Simulation summary

compound, symmetry, case, functional, remark, result, experiment
Cu2InGaO4, P-3m1, +1.2% uniaxial strain along [1-100], PBEsol, without LO-TO splitting, highest zone-center phonon 723 cm⁻¹, -
TiSiC2, P3m1, -1% biaxial strain in the (0001) plane, LDA, without LO-TO splitting, highest zone-center phonon 740 cm⁻¹, -
Mg7FeGe4O16, P-1, -, r2SCAN, -, magnetic moment 0.14 μB per atom, -
Mn3Ir, P6_3/mmc, +0.8% biaxial strain in the (11-20) plane, PBEsol, -, lattice constant a 5.130 Å; lattice constant c 4.027 Å; density 13.01 g/cm³; mean distance to the nearest neighbour 2.435 Å; shortest distance from Mn to its first shell of neighbours 2.396 Å; longest distance from Mn to its first shell of neighbours 2.722 Å, "unstrained Mn3Ir (L12 (AuCu3 type), Pm-3m): density = 11070 kg/m³"
L12 TiPt3, Pm-3m, -, SevenNet-l3i5 (machine-learned potential), -, longitudinal speed of sound in a polycrystal 4.418 km/s; transverse speed of sound in a polycrystal 2.060 km/s; elastic Debye temperature 277.4 K, -
In3As2Sb, Imm2, -3% uniaxial strain along [100], HSE06, "doubtful: the step to a band edge, which was taken from another method's bands, may not hold here", computed band gap 0.00 eV, -
CrCo2BSi, Cmcm, -, PBE, -, lattice constant a 2.588 Å; lattice constant b 10.07 Å; lattice constant c 7.936 Å, -
SiGe, Iba2, +2.4% biaxial strain in the (001) plane, PBEsol, -, longest distance from Si to its first shell of neighbours 2.464 Å; strain normal to the (001) plane -1.301 %, -
Al3AsSb2, I-4m2, -, PBEsol, -, computed smallest direct gap 0.874 eV, -
YSc2In2N5, Imm2, -, PBE, -, lattice constant a 3.309 Å; lattice constant b 4.712 Å; lattice constant c 16.45 Å; density 6.197 g/cm³; mean distance to the nearest neighbour 2.301 Å; shortest distance from In to its first shell of neighbours 2.317 Å, -
In4SeS3, Pm, +1.2% shear strain between [001] and [010], MS2, -, computed smallest direct gap 1.683 eV, -
Mg4CdZnO6, P-3m1, -, PBEsol, -, electron effective mass 0.36 electron masses, -
NbW2SnSi5, Cm, -, PET-OMat-S (machine-learned potential), -, shear modulus (Hill average) 126.5 GPa; Young's modulus (Hill average) 307.2 GPa; Poisson's ratio (Hill average) 0.215; longitudinal speed of sound in a polycrystal 6.289 km/s; transverse speed of sound in a polycrystal 3.790 km/s; elastic Debye temperature 505.0 K, -
PbCaTi2O6, I-42m, -, WC, doubtful, electron effective mass 0.78 electron masses, -
CaRuO3, Cmcm, -, PBEsol, without LO-TO splitting, highest zone-center phonon 662 cm⁻¹, -
Hg4SeTe3, R3m, +1% uniaxial strain along [0001], Stillinger-Weber (force field), -, volume 32.4 Å³ per atom, -
Sb2CoNiO6, P4mm, -, SevenNet-0 (machine-learned potential), -, volume 12.4 Å³ per atom, -
wurtzite AlN, P63mc, +1.6% uniaxial strain along [0001], PBE, -, mean transverse strain -0.298 %, -
Al5InN6, P31m, +3% biaxial strain in the (0001) plane, HSE06, -, computed smallest direct gap 3.705 eV, -
Co2MoVSb4, P-6m2, -, LDA, -, formation energy -0.06 eV per atom, -
HfTiSi2O8, Pmmm, -3% biaxial strain in the (010) plane, GLLB-SC, -, hole mass (harmonic mean over directions) 2.154 m_e, -
Ba2SnTiO6, P4/mmm, at 4 GPa, PET-MAD-S 1.6 (machine-learned potential), -, volume 13.1 Å³ per atom, -
Sr2GaVO6, P4/mmm, -, PBE, -, density of states within about 0.2 eV of the Fermi level 0.096 states/eV per atom, -
TiTaAl2, P3m1, -, PBE, -, volume 17.2 Å³ per atom, -